First-principles data

Task: estimate the r2SCAN + T-matrix and Boltzmann transport result for the Ru_Zn defect in wurtzite zinc oxide (#186) (charge +2, no free-carrier scattering, 1e20 defects/cm³) (remark: this method missed its lab check on dopants that give free carriers).
Answer: mode-averaged phonon scattering rate at 1.5 THz due solely to defect-induced mass disorder 0.37 ns⁻¹, mode-averaged phonon scattering rate at 2 THz due solely to defect-induced mass disorder 1.7 ns⁻¹, mode-averaged phonon scattering rate at 3 THz due solely to defect-induced mass disorder 14 ns⁻¹ and mode-averaged phonon scattering rate at 4 THz due solely to defect-induced mass disorder 11 ns⁻¹

Task: estimate the RPBE//rev-vdW-DF2 result for the reaction Mo((CH3)3CN)2(N(CH3)2)2* → Mo((CH3)3CN)2(N(CH3)2)* + N(CH3)2* on Si-terminated tetragonal MoSi2(112) precovered with 19.4 Mo per nm² (1.65 nm² cell) (remark: an adsorbed state may be short-lived; no saddle, as the path falls straight to the products; the top lies below the separated reactants or products).
Answer: forward barrier on the proposed reaction coordinate, measured from the adsorbed reactant -0.02 eV

Task: estimate the r2SCAN+rVV10 result for the etch step F2(g) → F (on the site's own Si and its neighbour Si) + F (on the site's own Si), with the surface's Si-Si parted (the first reaction of F2 near the Si-Si back bond of (*Si)(*SiF)SiF2; once the site has reacted with 1 F2) on F-covered Si(110) with one adatom bound to each topmost Si (1.25 nm² cell) (remark: its k-points omit Γ, so the gap may be too wide).
Answer: vacuum-aligned HOMO level of the starting slab -7.08 eV and vacuum-aligned LUMO level of the starting slab -5.07 eV

Q: What does harmonic transition-state theory on optB88-vdW//rev-vdW-DF2 give for the reaction Ni(CH2CHCH2)(Cp)* → Ni(CH2CHCH2)* + (Cp)* on Al-terminated NiAl(100) (remark: the same calculation in rev-vdW-DF2 missed its lab check on barriers)?
A: The log10 of the forward rate constant in s⁻¹ at 200 °C is 10.5, the log10 of the forward rate constant in s⁻¹ at 300 °C is 10.9, the log10 of the forward rate constant in s⁻¹ at 400 °C is 11.2, the log10 of the reverse rate constant in s⁻¹ at 300 °C, per site at unit coverages is 1.0 and the common logarithm of the reaction probability per molecule striking the surface from the gas at 300 °C is 0.0.

Task: estimate the HSE06-D3(BJ)//r2SCAN+rVV10 result for the reaction Ta-N-H* + AlCl3 → Ta-N-AlCl2* + HCl (next cycle's ligand exchange; following N-H* + TaCl5 → N-TaCl4* + HCl and then N-TaCl4* + NH3 → N-TaCl3(NH2)* + HCl and then N-TaCl3(NH2)* + NH3 → N-TaCl2(NH2)2* + HCl and then N-TaCl2(NH2)2* + NH3 → N-TaCl(NH2)3* + HCl and then N-TaCl(NH2)3* + NH3 → N-Ta(NH2)4* + HCl; the grafted Ta is bonded to one NH of the surface) on β-Si3N4(0001) surface with 6.0 NH2/nm² and 6.0 NH/nm² (1.50 nm² cell) (remark: r2SCAN+rVV10 missed its lab check on barriers; a higher saddle may lie on the way; a lower path may exist; the path ends above the lowest product, and the step's own rise may be far lower).
Answer: maximum rise in energy from any state to a later one on the full reaction and desorption profile 2.15 eV

Q: What does r2SCAN+rVV10 give for a short-circuited Mo(110)/wurtzite Al0.67Sc0.33N(0001)/Mo(110) capacitor (8 cation planes thick, ordered alloy with zigzag chains of the rarer cation, bcc Mo strained to fit the film, abrupt single-domain model, polarized from bottom to top, with one N vacancy in the layer of cation plane 6 from the bottom, one per 83 Å², neutral cell, planes counted from the interface that the polarization points away from) (remark: not checked against measurements)?
A: The average cation Bader charge in cation layer 1 is 2.18 e, the average cation Bader charge in cation layer 2 is 2.23 e, the average cation Bader charge in cation layer 3 is 2.23 e, the average cation Bader charge in cation layer 4 is 2.23 e, the average cation Bader charge in cation layer 5 is 2.15 e and the average cation Bader charge in cation layer 6 is 2.12 e.

Task: estimate the ωB97M-V//ωB97X-D3(BJ) result for gaseous SbCl3(thf) (name: trichloro(tetrahydrofuran)antimony).
Answer: positive-ion energy change on relaxing from the neutral's geometry -0.78 eV and anion ΔE_relax (neutral geometry → loosely bound fragments) -1.61 eV

Q: What does r2SCAN with semicore states give for an In atom (bonded to 5 O at 2.09 to 2.17 Å) in amorphous oxide with a metal composition of In:Ga:Zn = 1:4:1 (defect-free, quenched sample 5) (remark: such values missed their lab check, which had only other elements; a learned potential made the glass)?
A: The indium-115 quadrupolar coupling C_Q is 290 MHz.